Computed values

formula, space group, case, functional, remark, result
Al5P3As2, Cm, "(010) surface, 5.9 Å film", mBEEF, -, conduction band minimum below the vacuum level 5.17 eV
InGa5As3Sb3, P1, "gallium-site mercury (site 4 of 5), on 1 of 20 sublattice sites", PBEsol, doubtful, energy of substitution 0.92 eV
B3N2P, C222, "neutral N vacancy (site 3 of 3), 24-atom cell, from the pure elements", PBEsol, -, E_form 4.30 eV
Mg2Pb3S3Se2, C2/m, "Br substituting for S (next to 3 Mg and 3 Pb), 1 in 9", HSE06, -, calculated largest eigenvalue gap in the neighborhood of the Fermi level 0.790 eV; calculated energy gap between occupied and unoccupied states 0.000 eV
Ba2LaRuO6, P-1, "oxygen-site germanium (site 2 of 3), on 1 of 18 sublattice sites", r2SCAN, not the ground state; doubtful: two programs disagree under PBEsol, cell spin magnetic moment 7 μ_B
Ca2YCu2, P4/mbm, "copper-site cobalt, on 1 of 12 sublattice sites", r2SCAN, doubtful, energy of substitution 1.05 eV
VNi3, P63/mmc, "(0001) surface, 8.2 Å film", vdW-DF-cx, -, work function 4.81 eV
Ba3SiCl2, Immm, "(100) slab, thickness t = 11.7 Å", LDA, -, work function 2.54 eV
orthorhombic MnNiGe, Pnma, "neutral germanium-on-manganese antisite defect, calculated in a cell of 24 atoms", PBEsol, -, mean density of states in a window of roughly ±0.4 eV centred on E_F 0.578 states/eV per atom; spin polarization ratio near the Fermi energy -30.22 %; cell spin magnetic moment 19.49 μ_B; largest local magnetic moment (spin contribution) 2.849 μ_B
beta-zirconium monosilicide, Cmcm, "(100) slab, thickness t = 11.2 Å", TM, -, mean density of states in a window of roughly ±0.2 eV centred on E_F 0.666 states/eV per atom
Cd2HgTe3, Cmc21, -, CAM-B3LYP, doubtful: it includes the strain energy of another functional's geometry, enthalpy of mixing ΔH_mix from the P63mc end members HgTe and CdTe 1.380 meV per atom
MgPt2In, I4/mmm, "neutral platinum-on-magnesium antisite defect, calculated in a cell of 32 atoms", rev-vdW-DF2, -, mean density of states in a window of roughly ±0.4 eV centred on E_F 0.286 states/eV per atom
Ca2LaYAg2Te6, C2/m, -, r2SCAN, -, V/N 31.1 A^3/atom
C15 NbCr2, Fd-3m, -, MS1, -, mean density of states in a window of roughly ±0.4 eV centred on E_F 0.999 states/eV per atom
NbVO5, Pnma, -, r²SCAN+D3(BJ), doubtful: it includes the strain energy of another functional's geometry, formation enthalpy -2.69 eV atom⁻¹
In5N2As3, Cm, "nitrogen-site silicon, on 1 of 6 sublattice sites", HSE06, -, energy of substitution 0.63 eV
CaNiSi2, P63/mmc, "(11-20) slab, thickness t = 9.6 Å", SevenNet-0 (machine-learned potential), -, E_surf 0.79 J/m²
Y3ScBiTe3, Amm2, -, r2SCAN, -, mean Y–neighbor distance (6 nearest neighbors) 3.089 angstrom
HfZr4Zn, P4/mmm, -, r²SCAN+SOC, -, V/N 21.6 A^3/atom
Ca2CoC2N2, C2/c, "Ni substituting for Co, 1 in 4", PBEsol, doubtful: it relaxed to a cell whose proportions differ from the given one's by over 8%, mean density of states in a window of roughly ±0.4 eV centred on E_F 0.273 states/eV per atom
MoNiAu2, P4mm, -, PBEsol, -, bulk modulus K 210 GPa
Ca2MnPd9, P4/mmm, "neutral palladium-on-calcium antisite defect, calculated in a cell of 24 atoms", r2SCAN, -, average outward displacement of the defect's nearest neighbors -0.059 angstrom; largest displacement of a host atom 0.096 angstrom
PdNiGa, P4/nmm, "Ag substituting for Pd, 1 in 8", SCAN+rVV10, doubtful: it includes the strain energy of another functional's geometry, energy of substitution 0.80 eV
Cr3Al4, I4/mmm, "(100) slab, thickness t = 4.5 Å", r2SCAN, doubtful: it includes the strain energy of another functional's geometry, E_surf 1.70 J/m²